Computed values

[r2SCAN meta-GGA] vacant O site near the boundary between non-crystalline ZrO2 and non-crystalline Al2O3, a-Al2O3 side of interface 1, d = 5.2 Å (remark: one site in one model; shallow levels aren't counted; a nearby site is lower; a lower state of another sort isn't counted; a lower structure may be missing): stable charge with the Fermi level at the VBM of amorphous ZrO2 = 2 e, stable charge with the Fermi level at the CBM of amorphous ZrO2 = 0.00 e